Computed values

SCAN run on ZrWO₄ (Pc) (remark: doubtful: it includes the strain energy of another functional's geometry) finished: heat of formation = -2.72 eV/atom
LDA run on MoSiC₂ (P6₃mc) finished: heat of formation = 0.29 eV/atom